Computed values

LiAcPt2Si2 [P-3m1, No. 164] by r²SCAN -> electrons per atom (filled shells, Ac 6d) 2.2, band centre from the Fermi level (filled shells, Ac 6d) -2.82 eV, electrons per atom (filled shells, Ac 5f) 0.4, band centre from the Fermi level (filled shells, Ac 5f) -3.03 eV, electrons per atom (filled shells, Pt 5d) 9.0, band centre from the Fermi level (filled shells, Pt 5d) -4.15 eV
V2Pd13 [P-1] by r²SCAN -> electrons per atom (filled shells, V 3d) 3.6, band centre from the Fermi level (filled shells, V 3d) -2.15 eV, electrons per atom (filled shells, Pd 4d) 9.3, band centre from the Fermi level (filled shells, Pd 4d) -2.82 eV
AuSb2As [R-3m, No. 166] by r²SCAN -> electrons per atom (filled shells, As 4s) 1.8, band centre from the Fermi level (filled shells, As 4s) -10.88 eV, electrons per atom (filled shells, As 4p) 3.4, band centre from the Fermi level (filled shells, As 4p) -3.53 eV
TaW [P21/m, No. 11] by r²SCAN -> electrons per atom (filled shells, Ta 5d) 4.0, band centre from the Fermi level (filled shells, Ta 5d) -2.07 eV, electrons per atom (filled shells, W 5d) 5.0, band centre from the Fermi level (filled shells, W 5d) -2.27 eV
C15H16N2O4S [P-1, No. 2] by r2SCAN+rVV10 -> electrons per atom (filled shells, N 2p) 3.6, band centre from the valence band top (filled shells, N 2p) -5.87 eV, electrons per atom (filled shells, S 3p) 4.4, band centre from the valence band top (filled shells, S 3p) -1.12 eV
Ga4Bi [Imma, No. 74] by r²SCAN -> electrons per atom (filled shells, Ga 4s) 1.2, band centre from the Fermi level (filled shells, Ga 4s) -5.52 eV, electrons per atom (filled shells, Ga 4p) 1.8, band centre from the Fermi level (filled shells, Ga 4p) -4.11 eV, electrons per atom (filled shells, Bi 6s) 1.8, band centre from the Fermi level (filled shells, Bi 6s) -10.56 eV
Ti3InC [Cmcm, No. 63] by r²SCAN -> electrons per atom (filled shells, Ti 3d) 2.8, band centre from the Fermi level (filled shells, Ti 3d) -1.81 eV, electrons per atom (filled shells, In 5s) 1.2, band centre from the Fermi level (filled shells, In 5s) -6.06 eV, electrons per atom (filled shells, In 5p) 2.6, band centre from the Fermi level (filled shells, In 5p) -2.31 eV
BaAl3 [P63/mmc, No. 194] by r²SCAN -> electrons per atom (filled shells, Ba 5p) 5.9, band centre from the Fermi level (filled shells, Ba 5p) -13.41 eV, electrons per atom (filled shells, Al 3p) 2.3, band centre from the Fermi level (filled shells, Al 3p) -2.55 eV
HgGeSe [Pmn21, No. 31] by r2SCAN+rVV10 -> electrons per atom (filled shells, Hg 5d) 10, band centre from the valence band top (filled shells, Hg 5d) -6.18 eV, electrons per atom (filled shells, Ge 4s) 1.8, band centre from the valence band top (filled shells, Ge 4s) -7.11 eV, electrons per atom (filled shells, Ge 4p) 2.2, electrons per atom (filled shells, Se 4p) 4.3
Rb2AgVS4 [Fddd, No. 70] by r2SCAN+rVV10 -> electrons per atom (filled shells, Rb 4p) 6.0, band centre from the valence band top (filled shells, Rb 4p) -10.36 eV, electrons per atom (filled shells, Ag 4d) 9.7, band centre from the valence band top (filled shells, Ag 4d) -3.70 eV, electrons per atom (filled shells, V 3d) 3.8, band centre from the valence band top (filled shells, V 3d) -2.58 eV
Y2MgCoC [P4/mmm, No. 123] by r²SCAN -> electrons per atom (filled shells, Y 4d) 2.3, band centre from the Fermi level (filled shells, Y 4d) -1.90 eV, electrons per atom (filled shells, Co 3d) 7.7, band centre from the Fermi level (filled shells, Co 3d) -2.51 eV, electrons per atom (filled shells, C 2p) 3.4, band centre from the Fermi level (filled shells, C 2p) -3.40 eV
La2FeNiGe4 [Amm2] by r²SCAN -> electrons per atom (filled shells, La 5d) 2.2, band centre from the Fermi level (filled shells, La 5d) -2.69 eV, electrons per atom (filled shells, La 4f) 0.2, band centre from the Fermi level (filled shells, La 4f) -1.77 eV, electrons per atom (filled shells, Fe 3d) 6.7, band centre from the Fermi level (filled shells, Fe 3d) -2.63 eV
Sr3PuRe2N8 [P-3m1, No. 164] by r²SCAN -> electrons per atom (filled shells, Pu 6d) 1.8, band centre from the valence band top (filled shells, Pu 6d) -3.88 eV, electrons per atom (filled shells, Pu 5f) 5.0, band centre from the valence band top (filled shells, Pu 5f) -1.27 eV, electrons per atom (filled shells, Re 5d) 4.2, band centre from the valence band top (filled shells, Re 5d) -4.96 eV
C5H7Cl4N2Sb [P21/c, No. 14] by r2SCAN+rVV10 -> electrons per atom (filled shells, Sb 5s) 1.9, band centre from the valence band top (filled shells, Sb 5s) -7.10 eV, electrons per atom (filled shells, Sb 5p) 1.7, band centre from the valence band top (filled shells, Sb 5p) -3.51 eV, electrons per atom (filled shells, C 2p) 2.8, band centre from the valence band top (filled shells, C 2p) -5.14 eV
Nb2Ir2GaSb [I-42d, No. 122] by r²SCAN -> electrons per atom (filled shells, Ga 4p) 2.4, band centre from the valence band top (filled shells, Ga 4p) -2.46 eV, electrons per atom (filled shells, Sb 5s) 1.5, band centre from the valence band top (filled shells, Sb 5s) -10.47 eV, electrons per atom (filled shells, Sb 5p) 3.4, band centre from the valence band top (filled shells, Sb 5p) -4.01 eV
Nb2N3 [Pnma, No. 62] by r²SCAN -> electrons per atom (filled shells, Nb 4d) 3.0, band centre from the Fermi level (filled shells, Nb 4d) -4.67 eV, electrons per atom (filled shells, N 2p) 4.0, band centre from the Fermi level (filled shells, N 2p) -4.41 eV